r²SCAN gives a (001)-oriented surface of B20 NiSi (4.5 Å film) (remark: doubtful: it includes the strain energy of another functional's geometry) a specific surface energy of 1.07 J m-2.

PBEsol gives the (11-20) surface of KScSTe (R3m) (4.1 Å film) (remark: doubtful: it includes the strain energy of another functional's geometry) a specific surface energy of 0.31 J m-2.

MACE-MPA-0 (machine-learned potential) predicts that a (110)-oriented surface of orthorhombic Si4TiW (F222) (8.1 Å film) has a specific surface energy of 2.39 J m-2.

PBE predicts that a (001)-oriented surface of B1 PbSe (18.3 Å film) (remark: doubtful: it includes the strain energy of another functional's geometry) has a specific surface energy of 0.16 J m-2.

PET-OMat-S (machine-learned potential) gives a (11-20)-oriented surface of rhombohedral NiSi4Ti (R-3m) (5.5 Å film) a specific surface energy of 1.45 J m-2.

r²SCAN gives a (111)-oriented surface of fluorite-type CoSi2 (9.2 Å film) a specific surface energy of 1.73 J m-2.

SevenNet-l3i5 (machine-learned potential) predicts that a (0001)-oriented surface of alpha-quartz O2Si (10.9 Å film) has a specific surface energy of 2.19 J m-2. As measured, O2Si (quartz, P3121) has a mean surface energy of 0.78 J/m² (powder).

PBE+D3 predicts that a (0001)-oriented surface of beta-N4Si3 (5.8 Å film) has a specific surface energy of 2.85 J m-2. Measurements on N4Si3 (phase not stated) find a mean surface energy of 1.8 J/m² (powder, clean, not oxidised).